LaZr2F11 (space group Ibam), at 300 K by DFT-r2SCAN => median free path (heat carriers) 1.1 nm, median speed (heat carriers) 1.8 km/s, median lifetime (heat carriers) 0.70 ps
orthorhombic K2SnO2 (space group P212121), calculated at 300 K by DFT-r2SCAN => median free path (heat carriers) 14 nm, median speed (heat carriers) 1.9 km/s, median lifetime (heat carriers) 6.3 ps